| crystal | space group | system | theory | calculated gap between filled and empty levels [eV] |
|---|---|---|---|---|
| BiSb3Te6 | #8 | point defect As_Te (site 4 of 6), 1 in 18 | PBE+D3(BJ) | 0.000 |